MnCo3Al4 [#123], neutral Va(Al) (14-fold site), 32-site supercell, all Δμ = 0 relative to the elemental phases
functional: MACE-MPA-0 (machine-learned potential)
ΔEf: 2.83 eV

Sn3SiO8 [Immm], neutral Sn vacancy (site 1 of 2), 36-atom cell, from the pure elements
functional: MACE-MPA-0+D3(BJ) (machine-learned potential)
ΔEf: 11.27 eV

Cs2LiCoC6N6 [#225], neutral C(i), 32-site supercell, all Δμ = 0 relative to the elemental phases
functional: PBEsol
ΔEf: 7.63 eV

ordered In0.75Al0.25P0.75Sb0.25 [#8], neutral H(i), 32-site supercell, all Δμ = 0 relative to the elemental phases
functional: PBEsol
remark: doubtful
ΔEf: 1.15 eV

BaCaCuAl [#160], neutral Ca(Ba), 28-site supercell, all Δμ = 0 relative to the elemental phases
functional: PBEsol
ΔEf: -0.07 eV

CdZnSn2As4 [I-4], neutral Zn vacancy, 40-atom cell, from the pure elements
functional: r2SCAN+D3(BJ)
remark: doubtful
ΔEf: 2.31 eV

HfGe2SiO8 [#12], neutral Si(Ge), 24-site supercell, all Δμ = 0 relative to the elemental phases
functional: r2SCAN
ΔEf: -2.65 eV

La2Ni4GeP3 [#99], neutral P(Ni) (next to 2 Ge and 2 P), 30-site supercell, all Δμ = 0 relative to the elemental phases
functional: PBEsol
ΔEf: 1.78 eV

YSc2In3N6 [#123], neutral Va(In) (site 1 of 2), 48-site supercell, all Δμ = 0 relative to the elemental phases
functional: PBEsol
ΔEf: 4.58 eV

La5Sn3Br [P63/mcm], neutral Sn-on-Br antisite, 36-atom cell, from the pure elements
functional: mBEEF
remark: doubtful: it includes the strain energy of another functional's geometry
ΔEf: 2.57 eV

KCuHfS3 [Cmcm], neutral Cu vacancy, 36-atom cell, from the pure elements
functional: r2SCAN
ΔEf: 1.16 eV

Ba2ScTiO6 [#225], neutral Va(Ba), 30-site supercell, all Δμ = 0 relative to the elemental phases
functional: r2SCAN
ΔEf: 9.86 eV

CuGe [#194], neutral Va(Ge), supercell of 32 atoms, under germanium-rich conditions
functional: BEEF-vdW
remark: doubtful: it includes the strain energy of another functional's geometry
ΔEf: 0.60 eV

La2Pt3AgSn4 [#115], neutral Va(Sn) (site 1 of 3), 30-site supercell, all Δμ = 0 relative to the elemental phases
functional: r2SCAN+SOC
remark: doubtful: it includes the strain energy of another functional's geometry
ΔEf: 2.13 eV

ordered In0.875Al0.125P0.75As0.25 [#160], neutral Al(In) (site 7 of 7), 48-site supercell, all Δμ = 0 relative to the elemental phases
functional: PBEsol
ΔEf: -0.66 eV

SrAgAl6 [P4/mmm], neutral Al vacancy (5-fold site), 32-atom cell, from the pure elements
functional: PBEsol
ΔEf: 1.09 eV

MgCdZnS3 [Cm], neutral Mg vacancy, 36-atom cell, from the pure elements
functional: r2SCAN
ΔEf: 6.28 eV

ordered Ge0.2Si0.8 [#88], neutral Va(Ge), supercell of 40 atoms, under silicon-rich conditions
functional: r2SCAN
remark: doubtful: the cells may differ in a second way, such as a distortion that only some of them made, so their differences needn't come from the stated change
ΔEf: 4.32 eV

CaPt3P [#6], neutral Va(Pt) (9-fold site), 30-site supercell, all Δμ = 0 relative to the elemental phases
functional: SevenNet-l3i5 (machine-learned potential)
ΔEf: 1.32 eV

ScCuSnS3 [#36], neutral Va(Sn), 36-site supercell, all Δμ = 0 relative to the elemental phases
functional: HSE06
remark: doubtful: it includes the strain energy of another functional's geometry
ΔEf: 1.80 eV

RhPt2Cu5 [I4/mmm], neutral Rh-on-Cu antisite (next to 6 Cu, 4 Pt and 2 Rh), 32-atom cell, from the pure elements
functional: GAM
remark: doubtful: it includes the strain energy of another functional's geometry
ΔEf: 0.33 eV

Sr2AuAg3Al4 [#115], neutral Va(Al) (site 2 of 3), 30-site supercell, all Δμ = 0 relative to the elemental phases
functional: r2SCAN
ΔEf: 1.18 eV

La4SbTe7 [#115], neutral Va(Te) (site 3 of 5), 24-site supercell, all Δμ = 0 relative to the elemental phases
functional: r2SCAN
remark: doubtful
ΔEf: 0.23 eV

La2Pd4Al3Si [#115], neutral Al(La), 30-site supercell, all Δμ = 0 relative to the elemental phases
functional: MACE-MPA-0 (machine-learned potential)
ΔEf: 2.77 eV